{"formula": "SrAu2In", "sg": "R-3m, No. 166", "xc": "r²SCAN", "field gradient Vzz (Au) [×10²¹ V/m²]": 21.8, "field gradient's asymmetry (Au)": 0.00}
{"formula": "Ta2NiIr", "sg": "I4/mmm, No. 139", "xc": "r²SCAN", "field gradient Vzz (Ta) [×10²¹ V/m²]": 0.93, "quadrupole coupling size (Ta) [MHz]": 71.1, "highest NQR line (Ta) [MHz]": 15.2}
{"formula": "CuHgPtO4", "sg": "Imma, No. 74", "xc": "r2SCAN+U", "field gradient Vzz (Hg) [×10²¹ V/m²]": -8.90, "field gradient's asymmetry (Hg)": 0.92}
{"formula": "C15 CaIr2", "xc": "r²SCAN", "field gradient Vzz (Ir) [×10²¹ V/m²]": -17.7, "field gradient's asymmetry (Ir)": 0.00, "quadrupole coupling size (Ir) [MHz]": 350, "highest NQR line (Ir) [MHz]": 175}